Calculated properties

tetragonal BaTiO3 [P4mm], neutral O vacancy (next to 2 Ti), 30-atom cell
functional: PBE
average outward relaxation of the first-neighbor shell around the defect: 0.105 Å
maximum change in position of a host atom: 0.115 Å

Bi2Sb2SeTe5 [P-1], Mg substituting for Bi, 1 in 6
functional: PBE+D3(BJ)
remark: doubtful
ΔE_sub: -0.93 eV

trigonal Ga7AlP8 (gallium aluminum phosphide) [No. 156], neutral Al on the Ga site (site 6 of 7), 48-atom host supercell
functional: PBEsol
average outward relaxation of the first-neighbor shell around the defect: 0.006 Å
maximum change in position of a host atom: 0.007 Å

rhombohedral MgInAlO4 (magnesium indium aluminum oxide) [No. 160], neutral In vacancy, 28-atom host supercell
functional: revPBE
total spin moment ms of the cell: 3 μ_B
largest atomic spin magnetic moment: 0.603 μ_B